DFT results

We ran r²SCAN+rVV10 on InGaSe3 (R3m) and found that its formation energy per atom is -0.67 eV atom⁻¹.
We ran r²SCAN+rVV10 on CsVN2 (Fd-3m) and found that its formation energy per atom is -1.03 eV atom⁻¹.